{"compound": "Fe8CoZn3O16", "space_group": "P-4m2, no. 115", "method": "r2SCAN+U and HSE06", "remark": "signs depend on the cell's orientation", "e15 [C/m²]": 0.01, "e31 [C/m²]": 0.02}
{"compound": "vacancy-ordered double perovskite PtRb2I6", "system": "negative charge carriers (e⁻)", "method": "HSE06 + SOC", "(S²σ/τ)_max at room temperature [×10¹⁰ W/(m K² s)]": 6.9, "(S²σ/τ)_max at T = 600 K [×10¹⁰ W/(m K² s)]": 18, "(S²σ/τ)_max at T = 900 K [×10¹⁰ W/(m K² s)]": 30}